DFT results

crystal  symmetry  case  method  remark  ω_max(Γ) [cm^-1]
Y3PtNi2  P4/mmm, tetragonal  -  PBEsol  without LO-TO splitting  190
YRuGa5  P4/mmm, tetragonal  -  MACE-MPA-0 (machine-learned potential)  without LO-TO splitting  235
ZnIn2TiO6  R3, rhombohedral  -1.5% uniaxial strain along [0001]  PBEsol  without LO-TO splitting  664
MgZnS2  Pna21  -0.5% biaxial strain in the (001) plane  r2SCAN  without LO-TO splitting  366
MgPd3Pt2  P-3m1  on the lattice of MgPd3Ag2  HSE06  without LO-TO splitting  233
GaAlAsSb  P3m1, trigonal  -  r2SCAN  without LO-TO splitting  325
AlBN2  P3m1, trigonal  -1% biaxial strain in the (0001) plane  r2SCAN  without LO-TO splitting  1025
Sr2AsI  R-3m, rhombohedral  +3% uniaxial strain along [1-100], other dimensions held  r2SCAN  without LO-TO splitting  151
SrPdRuGe2  I-4m2, tetragonal  -  MACE-MPA-0 (machine-learned potential)  without LO-TO splitting  218
RbOsF6  R-3m, rhombohedral  -  r2SCAN  without LO-TO splitting  680
Cu2SnTe3  Imm2, orthorhombic  +0.8% biaxial strain in the (001) plane  r2SCAN  without LO-TO splitting  182
Co2SbAsS2  P21  +2% uniaxial strain along [001]  HSE06  without LO-TO splitting  398
Cu2Al3  P-3m1, trigonal  -  PET-OMAD-S (machine-learned potential)  without LO-TO splitting  343
L21 ScCo2Sn  -  +3% biaxial strain in the (001) plane, other dimensions held  PET-OMat-S (machine-learned potential)  without LO-TO splitting  244
cobalt monogermanide (CoGe)  Pnma, orthorhombic  -3% biaxial strain in the (010) plane, other dimensions held  r2SCAN  without LO-TO splitting  345
RaSr2Se3  P-3m1  +2% biaxial strain in the (11-20) plane  r2SCAN  without LO-TO splitting  175
Ta7W  Cmmm  -  PBEsol  without LO-TO splitting  178
Y4Au3Li  P4/mmm, tetragonal  +1.2% biaxial strain in the (001) plane  PET-OMat-S (machine-learned potential)  without LO-TO splitting  319
BaRuSb  P4/nmm, tetragonal  -  AM05  without LO-TO splitting  217
Mg2CdZnTe4  Pmm2, orthorhombic  -  r2SCAN+D3(BJ)-ATM  without LO-TO splitting  270
Mg3CdO4  P-6m2  -  PBEsol  without LO-TO splitting  581
Sc5In3N8  R-3m, rhombohedral  -  PBEsol  without LO-TO splitting  627
Y3CoZn2  P4/mmm, tetragonal  -  HSE06  without LO-TO splitting  170
CsAgCaH4  I4mm, tetragonal  -  PET-OMAD-S+D3(BJ) (machine-learned potential)  doubtful: it relaxed to a cell whose proportions differ from the given one's by over 8%; without LO-TO splitting  1547